DFT results

When orthorhombic Au3Cu5 (No. 65) (under biaxial strain of -2.4% in the (001) plane) is calculated with MACE-MPA-0 (machine-learned potential), the elastic strain energy is 7.091 meV per atom and the average in-plane stress (tensile positive) is -3.499 GPa.